Calculated properties

According to DD-PBE0 on HSE06 geometries, C on N's site next to Zn on Al's site in wurtzite AlN (P63mc) (charge -1, spin 1/2, about C3v symmetry, nucleus: Al with 4 N at 1.89 to 1.93 Å, 2.86 Å from the atom with the most spin) has a ²⁷Al quadrupolar coupling constant of 4.05 MHz and an integrated spin magnetization in the atom's Voronoi volume of 0.005 electrons.